DFT results

At the r²SCAN on HSE06 geometries level, Au at a substitutional site next to Fe in an interstitial position in diamond cubic Si (charge -1, spin 2, about Cs symmetry, nucleus: Si with 4 Si at 2.34 to 2.41 Å and 1 Fe at 2.57 Å, 2.57 Å from the atom with the most spin) (remark: the ground state is unsure; the isotropic part lacks core polarization) shows an isotropic ²⁹Si hyperfine coupling a of -9.33 MHz and an axial ²⁹Si hyperfine coupling b (A∥ = a + 2b) of 1.00 MHz.

At the PBEsol on HSE06 geometries level, a B atom occupying a Si lattice site next to a vanadium atom occupying a Si lattice site in 4H-SiC (space group P63mc, #186) (4H polytype, charge -1, spin 1/2, on the hexagonal site of Si and the quasi-cubic site of Si, about C1 symmetry, nucleus: Si with 4 C at 1.85 to 1.89 Å, 3.11 Å from the atom with the most spin) (remark: the isotropic part lacks core polarization) shows an isotropic ²⁹Si hyperfine coupling a of -48.0 MHz and an axial ²⁹Si hyperfine coupling b (A∥ = a + 2b) of -2.12 MHz.